Pt3Se4Te2 (space group P3m1), external pressure of 0.5 GPa by rVV10 -> lowest optical phonon at the zone centre (negative if imaginary) 30.58 cm⁻¹
Cu2S3Ti (space group C2/m) by PET-OMAD-S (machine-learned potential) -> lowest optical phonon at the zone centre (negative if imaginary) 51.27 cm⁻¹
Au2Ga2SrY (space group P-3m1) by LDA -> volume 21.6 Å³/atom
La2Hf2O5Se2 (space group I4/mmm) by PBEsol -> elastic Debye temperature 344.7 K
Au3GeSr2 (space group R-3m) by r2SCAN -> volume 22.7 Å³/atom
AgGe2H6Na (space group Pm) by r2SCAN -> hole mass (harmonic mean over directions) 0.975 m_e
AlGa2NP2 (space group Imm2), -3% biaxial strain parallel to (001), zero out-of-plane strain by HSE06 -> theoretical smallest direct gap 1.052 eV
Al2Cu2Ru (space group P3m1) by PET-MAD-S 1.6 (machine-learned potential) -> lowest optical phonon at the zone centre (negative if imaginary) 128.3 cm⁻¹
L12 trinickel silicide, +6.75% [110]/[001] shear strain by BEEF-vdW -> density of states within about 0.2 eV of the Fermi level 0.593 states/eV per atom, mean Fermi velocity 1.479 10⁵ m/s, energy relative to the unstrained cell 20.02 meV/atom, shear stress 8.731 GPa
Ca3In2Sn (space group Cmmm) by BEEF-vdW -> volume 29.6 Å³/atom
Cd4SSe2Te (space group Pmm2) by r2SCAN (remark: without LO-TO splitting) -> highest zone-center phonon frequency 250 cm-1
As2MgNaRbZn (space group Pmm2) by r2SCAN -> volume 25.8 Å³/atom
SnO2 (tin dioxide) (space group P3_221) by r²SCAN+D3(BJ)-ATM -> formation energy -1.47 eV/atom; vs lab value: SnO2 (tetragonal, P42/mnm): formation enthalpy -580.7 kJ/mol (298 K)
NiNbTe (space group P3m1), on the lattice of NiSbTe by r²SCAN+rVV10 -> lowest optical phonon at the zone centre (negative if imaginary) 126.0 cm⁻¹
I4InK2Tl (space group P2/m) by r2SCAN -> density 4.250 g/cm³, mean distance to the nearest neighbour 3.533 Å, lattice constant a 8.641 Å, lattice constant b 4.991 Å, lattice constant c 8.691 Å, β of the conventional cell 109.4 °
AlGa2N3 (space group P3m1), -1.5% [0001] uniaxial strain by r2SCAN -> lattice constant a 3.162 Å, lattice constant c 7.611 Å, density 5.253 g/cm³, mean distance to the nearest neighbour 1.908 Å, shortest distance from Ga to its first shell of neighbours 1.933 Å, longest distance from Ga to its first shell of neighbours 1.948 Å
Al3As2P (space group Imm2), +3% biaxial strain parallel to (001), zero out-of-plane strain by HSE06 -> theoretical smallest direct gap 2.403 eV
emplectite (BiCuS2) by r2SCAN (remark: without LO-TO splitting) -> highest zone-center phonon frequency 321 cm-1
Ti2Pb (space group P63/mmc) by HSE06 (remark: doubtful: the average over energy may be far from the value at the Fermi level itself, and can even change the other way) -> density of states within about 0.2 eV of the Fermi level 0.279 states/eV per atom
BaFTe2Y (space group P4/mmm) by PET-MAD-S 1.6+D3(BJ) (machine-learned potential) -> volume 31.5 Å³/atom
RuTi2 (space group I4/mmm) by PET-OMAD-S (machine-learned potential) -> formation energy -0.51 eV/atom
Fe3Ni2Pt (space group Cmmm) by MS1 -> density of states within about 0.2 eV of the Fermi level 0.545 states/eV per atom, spin polarisation near the Fermi level -39.64 %, largest spin moment on one atom 2.916 μB
AlCTi3 (space group Pm-3m) by LDA -> density of states within about 0.2 eV of the Fermi level 0.562 states/eV per atom
Be3Cd2STe4 (space group Cm) by SCAN (remark: doubtful: it includes the strain energy of another functional's geometry) -> formation energy -0.48 eV/atom